First-principles data

molybdenum manganese boride (MoMn$_2$B$_4$) (Immm) | r2SCAN meta-GGA | G: 205 GPa | elastic modulus: 488 GPa
strontium iron oxide (Sr$_2$Fe$_2$O$_5$) (Pbcm) | r2SCAN+U | G: 57 GPa | elastic modulus: 149 GPa
Cr3S4-type Co$_3$Se$_4$, j: 0.78, double counting: fixed, bands: r2scan, kelvin: 600 | r2SCAN+DMFT at 600 K with J = 0.78 eV and a fixed double counting, paramagnetic | DMFT bandgap E$_g$ in the PM phase: 0.0 eV | largest long-lived local moment of the paramagnet along a single axis from dynamical mean-field theory: 0.77 μ_B | maximum instantaneous local moment along a single axis (DMFT): 1.49 μ_B
C$_6$H$_4$N$_6$Se$_2$ (P-1) | r2SCAN+D4 | atomic volume: 11 Å³ per atom
Cs$_2$Se$_2$O$_7$ (P1) | r2SCAN meta-GGA | E$_{form}$: -1.2 eV per atom
copper iron rhodium oxide (CuFeRh$_2$O$_5$) (P-6m2) | r2SCAN+U | E$_{form}$: -1.1 eV per atom
CdPo (P6$_3$mc), (11-20) surface | GGA-PBEsol | surface energy γ: 0.2 J m⁻²
nickel niobium sulfide (NiNb$_3$S$_6$) (P6$_3$22) | r2SCAN meta-GGA | bulk modulus: 88 GPa